We ran EAM (force field) on TaCu8 in I4/mmm and found that its incompressibility is 113 GPa.